Formula, Space group, Case, Functional, Remark, Defect formation energy [eV]
CaP2N4, Cc, "neutral P-on-N antisite (site 3 of 4), 28-atom cell, from the pure elements", HSE06, doubtful: it includes the strain energy of another functional's geometry, 4.22
FeCoPdNi, P4mm, "neutral Ni vacancy, 32-atom cell, from the pure elements", r2SCAN, doubtful: it includes the strain energy of another functional's geometry, 1.51
Na2Al2SSe3, C2, "neutral Se vacancy (site 2 of 2), 48-atom cell, from the pure elements", PBEsol, -, 2.71
Ba2Cu3BiO6, P4/mmm, "neutral Bi monovacancy (VBi), 48-atom cell, chemical potentials of the pure elements", TM, doubtful: it includes the strain energy of another functional's geometry, 4.35
Pb4SSeTe2, R-3m, "neutral Se monovacancy (VSe), 32-atom cell, chemical potentials of the pure elements", HSE06, doubtful: it includes the strain energy of another functional's geometry, 2.52
Sc2ZrGa9, P4/mmm, "neutral B interstitial defect (B_i), 48-atom cell, chemical potentials of the pure elements", r2SCAN+SOC, doubtful: it includes the strain energy of another functional's geometry, 1.96
Pd3Sb2S2, I2_13, "neutral B interstitial defect (B_i), 28-atom cell, chemical potentials of the pure elements", PBEsol, -, 1.69
ZrTaSn2Se8, P2/m, "neutral Se monovacancy (VSe) (next to 2 Sn and 1 Ta), 36-atom cell, chemical potentials of the pure elements", PET-OMAD-S (machine-learned potential), doubtful: it includes the strain energy of another functional's geometry, 1.10